Calculated properties

Cs2LiAsS4 [Fddd] by r2SCAN+rVV10 -> NN As–S separation 2.17 Å, NN Li–S separation 2.41 Å, NN Cs–S separation 3.52 Å
Rb4HgBr7 [C2/m] by r2SCAN+rVV10 -> theoretical band gap including spin-orbit coupling 0.00 eV
SrCu2Sb2 [I4/mmm] by DFT (r2SCAN) -> 4d-projected local density of states at the Fermi level per eV per strontium atom 0.30, 3d-projected local density of states at the Fermi level per eV per copper atom 0.096, 5s-projected local density of states at the Fermi level per eV per antimony atom 0.054, 5p-projected local density of states at the Fermi level per eV per antimony atom 0.47
Zr3Pt4Si4 [No. 71] by DFT (r2SCAN) -> volume-specific absorption cross-section σ_abs/V of a small sphere in H₂O (400–700 nm) 11 μm²/μm³, volume-specific absorption cross-section σ_abs/V of a small sphere in H₂O (700–1350 nm) 4.3 μm²/μm³
ErAl [No. 57] by DFT (r2SCAN) -> single-crystal elastic constant C11 147 GPa, single-crystal elastic constant C12 40.3 GPa, single-crystal elastic constant C13 26.7 GPa, single-crystal elastic constant C22 148 GPa, single-crystal elastic constant C23 37.1 GPa, single-crystal elastic constant C33 139 GPa
Ca2ZrPt3Si4 [No. 115] by DFT (r2SCAN) -> volume-specific absorption cross-section σ_abs/V of a small sphere in H₂O (400–700 nm) 20 μm²/μm³, volume-specific absorption cross-section σ_abs/V of a small sphere in H₂O (700–1350 nm) 6.4 μm²/μm³
Ca4GaSn [No. 15] by DFT (r2SCAN) -> NN Ca–Ga separation 3.06 Å, NN Ca–Sn separation 3.26 Å
BaNp2S4 [No. 63] by r2SCAN+rVV10 -> magnetization 0.49 T, degree of spin polarisation at the Fermi energy 100 %